Simulation summary

1. Hf (single atom) / free-standing pristine 1L 1H-MoS$_2$: rev-vdW-DF2 on r²SCAN+rVV10 geometries (remark: the same calculation in r2SCAN+rVV10 missed its lab check; a lower state that displaces an atom of the sheet isn't counted) binding energy (at its deepest site, against the free atom, positive if bound) 2.79 eV
2. one Re atom on a free-standing trigonal-prismatic (1H) TaS$_2$ monolayer lacking one S atom in the upper face and the S atom directly beneath it: r²SCAN+rVV10 on rev-vdW-DF2 geometries (remark: this method missed its lab check; a second code binds it more weakly; noisy, as this method makes the sheet falsely magnetic) binding energy (at its deepest site, against the free atom, positive if bound) 6.77 eV, energy relative to the free atom (at the transition state for passing through) -4.31 eV
3. one Ni atom on free-standing monolayer 1T-PtSe2 with two Se vacancies, one in each face and as close as they can be: rev-vdW-DF2 on r²SCAN+rVV10 geometries (remark: the same calculation in r2SCAN+rVV10 missed its lab check) binding energy (at its deepest site, against the free atom, positive if bound) 4.66 eV, energy relative to the free atom (at the transition state for passing through) -3.62 eV
4. one Mn atom on a free-standing trigonal-prismatic (1H) WSe$_2$ monolayer lacking one Se atom in the upper face and the Se atom directly beneath it: RPBE on r²SCAN+rVV10 geometries (remark: the same calculation in r2SCAN+rVV10 missed its lab check) binding energy (at its deepest site, against the free atom, positive if bound) 2.22 eV, energy relative to the free atom (at the transition state for passing through) 0.26 eV, energy relative to an adatom on the pristine sheet (at its deepest site) -2.31 eV, energy relative to an adatom on the pristine sheet (at the transition state for passing through) 0.17 eV
5. single Si atom on freestanding 1L h-BN with one V_N defect, the relaxed defect's two sides differ, and one is called the upper: RPBE-D3(0) on r²SCAN+rVV10 geometries (remark: barely checked against measurements) binding energy (at its deepest site, against the free atom, positive if bound) 4.45 eV, energy relative to an adatom on the pristine sheet (at its deepest site) -3.79 eV
6. one Cu atom on free-standing pristine monolayer h-BN, at 4% biaxial tension: RPBE on r²SCAN+rVV10 geometries (remark: the same calculation in r2SCAN+rVV10 missed its lab check) binding energy (at its deepest site, against the free atom, positive if bound) -0.04 eV, energy relative to the free atom (at the transition state for passing through) 5.59 eV
7. Mn/1H-MoSe$_2$ monolayer with one upper-face Se monovacancy (one Mn atom, no substrate): rev-vdW-DF2 on r²SCAN+rVV10 geometries (remark: the same calculation in r2SCAN+rVV10 missed its lab check) binding energy (at its deepest site, against the free atom, positive if bound) 3.40 eV, energy relative to the free atom (at the transition state for passing through) -0.94 eV, energy relative to an adatom on the pristine sheet (at its deepest site) -2.79 eV, energy relative to an adatom on the pristine sheet (at the transition state for passing through) -0.32 eV
8. one bismuth atom on free-standing monolayer 1H-WSe$_2$ with a vacancy of one tungsten and all its six selenium neighbours: rev-vdW-DF2 on r²SCAN+rVV10 geometries (remark: the same calculation in r2SCAN+rVV10 missed its lab check; the empty opening is metastable) binding energy (at its deepest site, against the free atom, positive if bound) 6.07 eV, energy relative to an adatom on the pristine sheet (at its deepest site) -5.74 eV
9. Ga adatom on free-standing 1H-MoS$_2$ monolayer with a θ = 21.8° 5-7 tilt GB featuring Mo-Mo bonds: HSE06+rVV10 on r²SCAN+rVV10 geometries (remark: the same calculation in r2SCAN+rVV10 missed its lab check) binding energy (at its deepest site, against the free atom, positive if bound) 3.10 eV, energy relative to the free atom (at the transition state for passing through) -2.77 eV, energy relative to an adatom on the pristine sheet (at its deepest site) -1.60 eV, energy relative to an adatom on the pristine sheet (at the transition state for passing through) -1.26 eV
10. one Co atom on free-standing monolayer 1T-PtS2 with one S vacancy in the upper face: HSE06+rVV10 on r²SCAN+rVV10 geometries (remark: the same calculation in r2SCAN+rVV10 missed its lab check) binding energy (at its deepest site, against the free atom, positive if bound) 3.66 eV, energy relative to the free atom (at the transition state for passing through) -1.40 eV, energy relative to an adatom on the pristine sheet (at its deepest site) -1.99 eV, energy relative to an adatom on the pristine sheet (at the transition state for passing through) 0.27 eV
11. one Sn atom on free-standing nanoporous graphene with a pore made by removing one carbon hexagon, its 6 rim atoms replaced by O: rev-vdW-DF2 on r²SCAN+rVV10 geometries (remark: the same calculation in r2SCAN+rVV10 missed its lab check) binding energy (at its deepest site, against the free atom, positive if bound) 0.70 eV, energy relative to an adatom on the pristine sheet (at its deepest site) -0.23 eV
12. one W atom on free-standing monolayer 1H-MoS2 with one S vacancy in the upper face, at 2% biaxial tension: RPBE on r²SCAN+rVV10 geometries (remark: the same calculation in r2SCAN+rVV10 missed its lab check) binding energy (at its deepest site, against the free atom, positive if bound) 4.21 eV, energy relative to the free atom (at the transition state for passing through) -1.73 eV, energy relative to an adatom on the pristine sheet (at its deepest site) -0.75 eV, energy relative to an adatom on the pristine sheet (at the transition state for passing through) 1.73 eV
13. Ni (single atom) / free-standing pristine 1L 1H-WS$_2$: rev-vdW-DF2 on r²SCAN+rVV10 geometries (remark: the same calculation in r2SCAN+rVV10 missed its lab check) binding energy (at its deepest site, against the free atom, positive if bound) 3.16 eV, energy relative to the free atom (at the transition state for passing through) 0.71 eV
14. 1T-HfSe$_2$ monolayer, free-standing, with adjacent upper-face and lower-face Se vacancies at minimum separation and one Ag atom: r²SCAN+rVV10 (remark: this method missed its lab check; the empty opening is metastable) binding energy (at its deepest site, against the free atom, positive if bound) 3.25 eV, energy relative to the free atom (at the transition state for passing through) -2.22 eV, energy relative to bulk Ag (at its deepest site) -0.08 eV, energy relative to bulk Ag (at the transition state for passing through) 0.95 eV, energy relative to an adatom on the pristine sheet (at its deepest site) -1.75 eV, energy relative to an adatom on the pristine sheet (at the transition state for passing through) -0.72 eV
15. Ti/1H-WS$_2$ monolayer with one upper-face S monovacancy (one Ti atom, no substrate): RPBE on r²SCAN+rVV10 geometries (remark: the same calculation in r2SCAN+rVV10 missed its lab check) binding energy (at its deepest site, against the free atom, positive if bound) 4.42 eV, energy relative to the free atom (at the transition state for passing through) 0.44 eV, energy relative to an adatom on the pristine sheet (at its deepest site) -2.88 eV, energy relative to an adatom on the pristine sheet (at the transition state for passing through) 1.98 eV
16. one Al atom on free-standing monolayer h-BN with a divacancy: HSE06+rVV10 on r²SCAN+rVV10 geometries (remark: the same calculation in r2SCAN+rVV10 missed its lab check) binding energy (at its deepest site, against the free atom, positive if bound) 8.43 eV, energy relative to an adatom on the pristine sheet (at its deepest site) -8.11 eV